HSE06 run on CsCuS4 (space group P212121), (010) surface, ending in S over CuS, from the bulk band edges finished: ionization energy = 5.55 eV
r²SCAN run on ordered Sr0.75Ca0.25O (space group Cmmm), (010)-oriented surface, top layer SrCaO2, then Sr2O2, from the bulk band edges finished: ionization energy = 4.25 eV
r2SCAN+rVV10 run on CuAu-type CuInSe2, (100)-oriented surface, top layer half a plane of CuSe, then InSe finished: tensile surface stress averaged over directions = 0.4 N/m
r2SCAN+rVV10 with HSE06 band edges run on TaI2Cl2 (space group Immm), Ta monovacancy finished: unpaired electrons (charge +1) = 0.00, unpaired electrons (charge 0) = 1, unpaired electrons (charge -1) = 0.00, unpaired electrons (charge -2) = 1
r²SCAN run on FeAs2 (space group Pnnm), (110)-oriented surface, top layer As, then As and 2 Fe finished: outer atoms move out from slab middle (As) = -0.40 Å
DD-RSH-CAM run on CdGaAsS (space group R3m), Li on Cd's site (remark: further charges may be stable) finished: transition level above valence band (0/-1) = 0.17 eV, transition level below conduction band (0/-1) = 1.46 eV
HSE06 run on NaS2 (space group I-42d), (001) surface, ending in 2 S over Na, 2 S and 2 Na, from the bulk band edges finished: electron affinity = 3.02 eV
r²SCAN run on Zr3Ga2 (space group P4/mbm), (100)-oriented surface, top layer half a plane of Zr, then Ga finished: outer atoms move out from slab middle (Zr) = -0.22 Å
r2SCAN+rVV10 run on 1T-NiTe2 (space group P-3m1), (10-10)-oriented surface, top layer Te, then Ni finished: surface energy = 0.70 J/m2
r²SCAN run on Bi2TeO6 (space group Cmce) finished: calculated least direct gap = 2.06 eV, calculated band gap with spin-orbit coupling = 2.03 eV
r2SCAN+rVV10 with HSE06 band edges run on La4N2Se3 (space group C2/c), N self-interstitial (remark: further charges may be stable) finished: transition level above valence band (-1/-3) = 2.02 eV, transition level below conduction band (-1/-3) = 0.36 eV
r2SCAN with HSE06 band edges run on Bi2Si2O7 (space group C2/m), Si vacancy, in the growth that favours it most finished: formation energy with Fermi level at valence band top (charge +3) = 3.11 eV, formation energy with Fermi level at valence band top (charge +1) = 4.13 eV, formation energy with Fermi level at valence band top (charge 0) = 4.86 eV, formation energy with Fermi level at valence band top (charge -1) = 5.45 eV, formation energy with Fermi level at valence band top (charge -2) = 6.60 eV, formation energy with Fermi level at valence band top (charge -4) = 9.69 eV
r²SCAN run on Mn3Co4Si (space group I4/mmm), (114) surface, ending in Mn3Co4Si over Mn3Co4Si finished: surface energy = 2.43 J/m2
r²SCAN run on SrCo2Ge2 (space group I4/mmm), (001)-oriented surface, top layer Ge, then 2 Co and, on the other side, top layer Sr, then Ge finished: mean surface energy = 1.13 J/m², mean tensile surface stress averaged over directions = 0.8 N/m
r2SCAN with HSE06 band edges run on LiCa7Ge3H3 (space group Pnma), Ge vacancy, site 4c at 0.39 0.25 0.42, in the growth that favours it most (remark: further charges may be stable) finished: formation energy with Fermi level in mid gap = 0.41 eV
r²SCAN run on Ca3MgIn (space group Cmcm), (110)-oriented surface, top layer Ca, then Mg, Ca and In finished: tensile surface stress averaged over directions = 0.5 N/m
HSE06 run on NASICON-type NaHf2(AsO4)3, Mo on the As site finished: transition level above valence band (+1/0) = 4.01 eV, transition level below conduction band (+1/0) = 2.18 eV, transition level above valence band (0/-1) = 4.93 eV, transition level below conduction band (0/-1) = 1.26 eV
r2SCAN+U run on Ca(V0.125Al0.875)2O4 (space group Pnma), chemically disordered alloy finished: mean nearest neighbour distances (V–O) = 2.02 Å, mean nearest neighbour distances (Al–O) = 1.94 Å
r²SCAN run on Al4SiC4 (space group P63mc), neutral Al vacancy, site 2b at 1/3 2/3 0.3, Al-rich finished: defect formation energy = 3.93 eV
r2SCAN+rVV10 with HSE06 band edges run on Rb2CuTaSe4 (space group Fddd), Cu vacancy, in the growth that favours it most (remark: further charges may be stable) finished: formation energy with Fermi level at valence band top (charge +1) = 0.97 eV, formation energy with Fermi level at valence band top (charge 0) = 0.91 eV, formation energy with Fermi level at valence band top (charge -1) = 1.55 eV
r2SCAN with HSE06 band edges run on LuY3O6 (space group C2), Zr on the Y site, 4c site (0.22, 0.53, 0.47), most favorable growth conditions for this defect finished: formation energy with Fermi level in mid gap = -1.43 eV
r2SCAN+rVV10 with HSE06 band edges run on ordered In0.75Al0.25As (space group P-43m), As-on-In antisite finished: emission width at 300 K (electron capture at charge +2) = 0.23 eV
r2SCAN with HSE06 band edges run on Ag3PSe4 (space group Pmn21), As on the Se site, on the 4b lattice site at 0.23, 0.64, 0.5 (remark: further charges may be stable) finished: unpaired electrons (charge 0) = 1, unpaired electrons (charge -1) = 0.00
r²SCAN run on CaCu5-type YCu5 (space group P6/mmm), (10-11)-oriented surface, top layer Cu, then Cu and Cu finished: work function = 4.26 eV